Crystal, Space group, Functional, Result
Cu2WO5, C2/m, DFT-r2SCAN, Bader volume averaged over Cu sites 9.9 Å^3; Bader volume averaged over W sites 11.5 Å^3; Bader volume averaged over O sites 14.9 Å^3
monoclinic RbAgAu2S2, C2/m, r²SCAN+rVV10, EFG tensor eigenvalue V_zz for S -5.17 ×10²¹ V/m²; η_Q(S) 0.08; magnitude of e²qQ/h at the S site 8.68 MHz; highest nuclear quadrupole resonance frequency of sulfur 4.35 MHz